With r²SCAN-D4//PBE0-D3(BJ), we obtain for the gas-phase reaction Ir(EtCp)(chd) → Ir(cyclo[C(CH2)CHCHCHCH])(chd) + CH3 (chd: 1,3-cyclohexadiene) (remark: not checked against measurements) a reaction enthalpy at 298 K of 296.9 kJ/mol.
With r²SCAN molecular dynamics, we obtain for one impact of a neutral 50 eV Ar atom on a-SiO2 with 1.4 free OH/nm² (incident at 75° from the normal, on a line that passes 1.57 Å from O 0.6 Å below the top and 1.87 Å from O 0.4 Å below the top, slab at 0 K, depths below the host's highest atom, negative above it) (remark: one trajectory, not a mean; a learned potential made the glass) a kinetic energy of the slab (at 0.8 fs) of 0.00 eV, a kinetic energy of the slab (at 5 fs) of 0.00 eV, a kinetic energy of the slab (at 9.2 fs) of 0.00 eV, a kinetic energy of the slab (at 13.4 fs) of 0.01 eV, a kinetic energy of the slab (at 17.6 fs) of 0.06 eV and a kinetic energy of the slab (at 21.9 fs) of 0.71 eV.
With HSE06-D3(BJ)//r²SCAN+rVV10, we obtain for the reaction H2Se(g) → SeH* + H* (dissociative adsorption) at neighbouring atoms of two dimers in one row (bare Si and bare Si) on clean Si(001)-2×1 (2.36 nm² cell) (remark: not checked against measurements; a state with two lone dangling bonds may have a lower, spin-polarized form) a reaction energy (from the separated reactants to the product) of -2.61 eV.
With r2SCAN, we obtain for fcc Cu Σ3(112)[1-10] symmetrical tilt grain boundary with Ru solute (most favorable segregation site, 1 solute per 0.63 nm²) a shortest Ru-Cu distance from the solute of 2.49 Å, a Bader charge of the Ru solute of -0.21 e and a Voronoi volume of the Ru solute of 12.4 Å³.
With harmonic transition-state theory on rev-vdW-DF2, we obtain for the reaction Al(CH3)2ClF* → Al(CH3)2F* + Cl* on Al/Ir-terminated IrAl(110) (remark: this method missed its lab check on barriers; only an estimate, as no saddle converged) a log10 of the forward rate constant in s⁻¹ (200 °C) of 7.5, a log10 of the forward rate constant in s⁻¹ (300 °C) of 8.4, a log10 of the forward rate constant in s⁻¹ (400 °C) of 9.1 and a log10 of the backward rate constant in s⁻¹ (300 °C, per site at unit coverages) of 4.3.
With rev-vdW-DF2//r²SCAN+rVV10, we obtain for the removal of one surface atom as SiCl(g) on initially bare Si0.5Ge0.5(100), with buckled dimers (p(2×2)), after adsorbing 3.3 HCl per nm² (1.23 nm² surface cell) (remark: not checked against measurements; an upper bound; one random arrangement of the alloy) a removal energy (at the easiest site found, with any ligands taken from the surface) of 5.14 eV.
With r²SCAN+SOC + Boltzmann transport with a constant relaxation time, we obtain for hexagonal Be5Hf (space group P6/mmm, no. 191) (relaxed using the r2SCAN functional) (remark: the same calculation in r2SCAN missed its lab check on Hall coefficients for a constant mean free path) an ordinary weak-field Hall coefficient at 295 K (negative if electron-like) (field along a) of 6.51 ×10⁻¹⁰ m³/C, an ordinary weak-field Hall coefficient at 295 K (negative if electron-like) (field along c) of 9.84 ×10⁻¹⁰ m³/C and an ordinary weak-field Hall coefficient at 295 K (negative if electron-like) (averaged over directions) of 7.62 ×10⁻¹⁰ m³/C.
With HSE06 on r²SCAN+rVV10 geometries, we obtain for layered hexagonal (held flat) Al0.75Sc0.25N with B on 8.33% of the cation sites (stress-free, one quasi-random Al32Sc12B4N48 cell) (remark: not checked against measurements) an energy relative to the wurtzite phase of 156.3 meV per formula unit.
Calculations on gaseous FeO⁻ (quartet, anion of: iron monoxide) with PBE0-D3(BJ)//ωB97X-D3(BJ) yield an electronic energy of the sextet relative to the quartet of 0.06 eV.
With rev-vdW-DF2, we obtain for CH2NCCH* + O* → CHCNCH* + OH* on Ru(10-11) (remark: not checked against measurements) a reaction energy (each species adsorbed separately) of 0.71 eV.
Calculations on the reaction Ti(N(CH3)2)4* → Ti(N(CH3)2)3* + N(CH3)2* on Si-terminated C54-TiSi2(111) with rev-vdW-DF2 yield a Ti-N distance in the transition state (breaking bond) of 3.21 Å, a magnitude of the transition state's imaginary frequency (rigid slab) of 122 cm-1, a net Bader charge on the adsorbate in the transition state of -0.64 e and a zero-point correction to the forward barrier of -0.03 eV.
With r2SCAN, we obtain for an added Ni atom in a-CaMgSi2O6 (total charge +3, E_F halfway between the band edges, sample mean over cells with the metal at each cell's lowest-energy site) (remark: not checked against measurements; a learned potential made the glass; charge or spin leaves the guest in some cells) a solution energy (against bulk Ni) of 4.47 eV and a solution energy (against a free Ni atom) of -0.12 eV.
With HSE06 on r²SCAN geometries, we obtain for a Ga atom (bonded to 5 O; 3.44 Å from the defect) at interstitial H (charge -1; as a hydroxyl; nearest metals Zn at 2.6 Å, Zn at 2.7 Å, In at 2.7 Å, In at 2.9 Å and Zn at 3.4 Å) in a-InGaZnO4 (remark: such values missed their lab check; a learned potential made the glass; it may ionize in a larger cell; metals trap two of the electrons, and in HSE06 such forms are almost never as stable as charge +1) a quadrupole coupling C_Q of ⁷¹Ga of 19.1 MHz.
Calculations on La at the Zr position (La_Zr) in baddeleyite (zirconium oxide) (charge +1, spin 1, about C1 symmetry, nucleus: La with 7 O at 2.32 to 2.42 Å, part of the defect, 2.35 Å from the atom with the most spin) with HSE06 (remark: a lower, rearranged state exists; the isotropic part lacks core polarization) yield a principal ¹³⁹La hyperfine value (smallest in size) of 56.9 MHz, a principal ¹³⁹La hyperfine value (middle in size) of 90.6 MHz and a principal ¹³⁹La hyperfine value (largest in size) of 119 MHz.
With r²SCAN+rVV10, we obtain for the reaction Al-N + NH3 → Al-NH2 + H-N of one molecule with one Al-N bond in AlN (amorphous) (one 2.06 Å bond, chosen for its low-lying saddle point, between the attacked Al (bonded to 5 N) and the leaving N (bonded to 4 Al, at 99°, 116° and 137° to the bond)) (remark: this method missed its lab check on reaction energies; a learned potential made the glass; other bonds change too; the search is unsure in glasses with a metal) a free energy of reaction (each gas at 1 bar, 25 °C) of 0.91 eV, a free energy of reaction (each gas at 1 bar, 400 °C) of 1.58 eV and a free energy of reaction (each gas at 1 bar, 900 °C) of 2.44 eV.
Calculations on gaseous Rh(acac)2 (name: bis(acetylacetonato)rhodium) with ωB97M-V//ωB97X-D3(BJ) yield a Rh 4d share of the orbital emptied by vertical ionization of 44 %, a O 2p share of the orbital emptied by vertical ionization of 31 %, a C 2p share of the orbital emptied by vertical ionization of 23 % and a root-mean-square radius of the orbital emptied by vertical ionization of 2.2 Å.
Calculations on the gas-phase reaction of Ru(CO)4 with CH4 giving the oxidative-addition product RuH(CH3)(CO)4 with ωB97M-V//ωB97X-D3(BJ) (remark: this method missed its lab check on activation energies) yield an activation enthalpy at 298 K (from separated reactants, singlet path) of 48.3 kJ/mol.
With HSE06 ΔSCF on r²SCAN geometries, we obtain for Mg at the Ga position adjacent to the O vacancy (Mg_Ga–V_O) in β-gallia (space group C2/m, no. 12) (charge +1, on the O site with 4 Ga at 1.87 to 2.08 Å and the Ga site with 6 O at 1.94 to 2.08 Å, atom: Mg with 5 O at 1.91 to 2.11 Å, part of the defect) (remark: such values missed their lab check, which had only other elements; the frozen core may make Mg's shifts 10 to 20% too large) a core-level Mg 2p binding-energy shift (relative to Mg on Ga's site at charge -1) of 1.07 eV.
With transition-state theory on rev-vdW-DF2//r²SCAN+rVV10, we obtain for the reaction HfCl4 → HfCl3* + Cl* on amorphous HfO2 surface bearing 6.7 OH groups per nm² (1.19 nm² supercell, gas pressure 10 Pa) (remark: this method missed its lab check on sticking probabilities; one patch of a glass that a learned potential made) a log10 of the rate constant of the reaction from the adsorbed state in s⁻¹ (250 °C) of 5.9.
With a mean-field microkinetic model on optB88-vdW//rev-vdW-DF2 (worse than guessing on published processes), we obtain for thermal ALD of RhAl on Al/Rh-terminated RhAl(110) from Rh(C2H4)2Cp, then Al(N(CH3)2)3, then H2 (doses: 10 Pa for 2 s then 100 Pa for 10 s then 100 Pa for 10 s, with 5 s purges) (remark: this model missed its lab check; the model has no sink for the precursor's carbon, so any that stays limits growth; self-limited growth) a net Al growth per cycle (300 °C) of 3.2 atoms/nm² and a net Rh growth per cycle (300 °C) of 2.9 atoms/nm².
With PBEsol ΔSCF on HSE06 geometries, we obtain for a Si atom (bonded to 1 F at 1.59 Å, 1 O at 1.62 Å and 2 Si at 2.32 to 2.33 Å; bonded to the added F; 1.3 Å into the Si from the interface) at a Si dangling bond (backed by two Si and one O) with added F (charge 0; 0.7 Å into the Si from the interface) in a stack of SiO2/Si(001) stack (remark: atoms' shifts narrowly missed their lab check; one small model of the interface; the frozen core made Si's shifts 12% too large in test molecules) a core-level Si 2p binding-energy shift (relative to the same atom without the defect) of 0.76 eV, an initial-state part of the Si 2p shift (relative to the same atom without the defect) of 0.62 eV and a final-state (screening) part of the Si 2p shift (relative to the same atom without the defect) of 0.14 eV.
With r²SCAN-D4//ωB97X-D3(BJ), we obtain for gaseous CoH2F (name: fluorodihydridocobalt) (remark: not checked against measurements; a ground state's spin is unsure; a species has a lower, rearranged form) an adiabatic ionization energy (the cation is rearranged) of 7.49 eV and a vertical electron affinity of 1.41 eV.
Calculations on B at the C position adjacent to a H interstitial defect (B_C–H_i) in 4H-carborundum (4H polytype, charge -1, spin 1/2, on the quasi-cubic site of C, about Cs symmetry, nucleus: B with 1 H at 1.31 Å and 4 Si at 1.93 to 1.99 Å, part of the defect, 1.31 Å from the atom with the most spin) with DD-PBE0 on HSE06 geometries (remark: this charge is never the stable one; rough, as it's sensitive to the k-mesh) yield an isotropic ¹¹B hyperfine coupling a of 22.9 MHz and an axial ¹¹B hyperfine coupling b (A∥ = a + 2b) of 2.85 MHz.
With r2SCAN, we obtain for wz-ZnO with Ga and compensating vacancies on 4.17% and 2.08% of the cation lattice sites, respectively (σ = 0, single SQS configuration, Zn45Ga2O48) (remark: not checked against measurements) a lattice constant a of 3.236 Å and a lattice constant c of 5.204 Å.